DFT results

orthorhombic LaMgAlS4 (Ama2, no. 40) was studied in r2SCAN, where its ρ equals 3.29 g/cm^3, its formation energy ΔEcp relative to the most competing phases equals 33 meV atom⁻¹ and its cohesive energy of the solid equals 4.83 eV atom⁻¹.
Within VASP (PBEsol, Makov-Payne), carbon-doped Al40Ga8N48 subjected to −1% strain is found to have a depth of the (+1/−1) charge-state transition level of 0.622 eV and an optical ionization energy of 2.22 eV.
tetragonal Na2Mg2Hf6Tc5 (I4/mmm, no. 139) was studied in r2SCAN+rVV10, where its V/N equals 20.3 Å³/atom.
Within r2SCAN, Li6CaB8O16 (P2) is found to have a r2SCAN-calculated ε_inf of 2.85.
Mg3Zn4Ge4TeO18 (P3) was studied in r2SCAN, where its V/N equals 10.1 Å³/atom.
Within r2SCAN, trigonal ScMg2 (P-3m1, no. 164) (remark: the magnetic order is undecided) is found to have a net magnetization of 0.18 Bohr magnetons per atom.
Within r2SCAN, C14 SrMg2 (P63/mmc, no. 194) is found to have a net magnetization of 0.00 Bohr magnetons per atom.
the Si–Si(O) dimer bearing HS– (left) and –CH3 (right) groups and subjected to −0.5% strain was studied in VASP (PBE, half hole), where its Si 2p XPS shift of the right-hand atom equals 0.59 eV.
Within r2SCAN+rVV10, against HSE06's band edges, hydrogen in an interstitial position in cubic BeAl2S4 (Fd-3m, no. 227) is found to have a donor level of interstitial hydrogen below the conduction-band minimum of 1.23 eV, an acceptor ionization energy of 1.92 eV and a deepest defect level measured from the nearest band edge of 1.23 eV.
monoclinic Nb5Te2S2 (C2/m, no. 12) was studied in r2SCAN+rVV10, where its formation enthalpy equals -0.77 eV atom⁻¹.
Na2MoO4 (Fddd) was studied in r2SCAN, where its ρ equals 3.27 g/cm^3, its formation energy ΔEcp relative to the most competing phases equals 37 meV atom⁻¹ and its cohesive energy of the solid equals 4.94 eV atom⁻¹. Experiment gives Na2MoO4 (cubic, H1_1 type, Fd-3m) a density of 3.6 g/cm³.
Within r2SCAN, Sr2TiGeO6 (Fm-3m) is found to have a theoretical direct band gap of 3.16 eV.
Within r2SCAN+rVV10, tetragonal Ta5Si3 is found to have a net magnetization of 0.00 Bohr magnetons per atom.
Within r2SCAN, NiSe (R3m) is found to have a ρ of 7.15 g/cm^3, a formation energy ΔEcp relative to the most competing phases of 13 meV atom⁻¹, a cohesive energy of the solid of 3.93 eV atom⁻¹ and a Fermi-level density of states of 0.39 per eV per atom. In experiments on it, the density is 7.23 g/cm³ (mäkinenite). In experiments on NiSe (phase not stated), the cohesive energy is 728 kJ/mol (heats of formation).
The (213) surface of tetragonal AcPt2Ge2 (I4/mmm, no. 139) was studied in r2SCAN, where its specific surface energy equals 1.19 J m⁻².
The (110) surface of half-Heusler LuPdBi (F-43m) was studied in r2SCAN+rVV10, where its specific surface energy equals 1.33 J m⁻².
Within the study of a defect (r2SCAN+rVV10, against HSE06's band edges), hydrogen in an interstitial position in orthorhombic CsCu2NbTe4 (Ama2, no. 40) is found to have a defect formation energy at mid-gap under the most favorable growth conditions of 1.87 eV and a H⁺ interstitial formation energy at the valence band edge of 1.16 eV.
Within r2SCAN, Zn2P2O7 (Pmn21) is found to have a net magnetization of 0.00 Bohr magnetons per atom.
tetragonal Sr3AlO4F (I4/mcm, no. 140) was studied in r2SCAN, where its net magnetization equals 0.00 Bohr magnetons per atom.
Within HSE06, orthorhombic LuO(OH) (Pmn21, no. 31) is found to have a theoretical bandgap of 6.30 eV.
Within HSE06, 2H delafossite CuInO2 is found to have a theoretical direct band gap of 2.68 eV.
Within r2SCAN, the (100) surface of tetragonal Ti4MoSiSb2 (I4/mcm, no. 140) is found to have an E_vac − EF of 4.11 eV.
Within r2SCAN+rVV10, the (110) surface of cubic ThRh3 (Pm-3m, no. 221) is found to have an E_vac − EF of 3.87 eV.
Within r2SCAN+rVV10, orthorhombic HfTa (Cmme, no. 67) is found to have a formation enthalpy of 0.15 eV atom⁻¹.
Within ΔSCF with r2SCAN (spin-purified singlet), C-doped h-BN under an applied strain of (+2, +2)% with dopants on B sites (-1,0), (-1,1), (0,0), (0,1) and N sites (-1,-1), (-1,0), (0,-1), (0,0) is found to have a ZPL energy of 1.766 eV.
Within r2SCAN, orthorhombic NpGa2Si (Cmcm, no. 63) is found to have a V/N of 18.8 Å³/atom.
The (150) surface of LaIrSi2 (Cmcm) was studied in r2SCAN, where its E_vac − EF equals 3.78 eV.
YMg (B2) for Mg richness = 0 was studied in VASP (PBEsol), where its average surface energy γ_avg equals 1.01 J m⁻², its percentage of {100} facets equals 37.4 % and its area fraction of the dominant facets equals 37.4 %.
The (100) surface of monoclinic Ca4Cu2ZnSi3 (P21/m, no. 11) was studied in r2SCAN, where its specific surface energy equals 0.49 J m⁻².
Within r2SCAN, rhombohedral Y3CNF2 (R-3m, no. 166) is found to have an average surface energy of the equilibrium crystal shape of 0.58 J m⁻², an area fraction of the dominant facet family in the Wulff shape of 60 %, a flatness of the Wulff construction of 3.45, an elongation of the Wulff shape of 1 and a formation energy of a 5-nanometer particle of -2.357 eV atom⁻¹.
Within PBE, the (210) surface of OsSi (Pm-3m) is found to have a specific surface energy of 2.10 J m⁻².
rhombohedral ordered K0.5Na0.5MgH3 (R32, no. 155) was studied in r2SCAN, where its net magnetization equals 0.00 Bohr magnetons per atom.